First-principles data

* ordered Sr0.5Ca0.5SnO3 (Imm2): SevenNet-l3i5 (machine-learned potential) (remark: without LO-TO splitting) maximum zone-center phonon frequency (no LO-TO splitting) 693 cm⁻¹